Computed values

Q: What does r2SCAN ΔSCF on r2SCAN+rVV10 geometries give for a surface Ti atom (bonded to 5 N, and to N of the adsorbate; level with the adsorbate-free surface's top heavy atom; one of 2 alike) beside intact adsorbed Hf(NMe2)4 on bare TiN (100) substrate (coverage 0.86 per nm²) (remark: its lab check passed, but had no case like this; its calibration, in a metal, may not carry over)?
A: The Ti 2p3/2 core-level binding energy relative to E<sub>F</sub> (calibrated against one experimental peak) is 454.91 eV.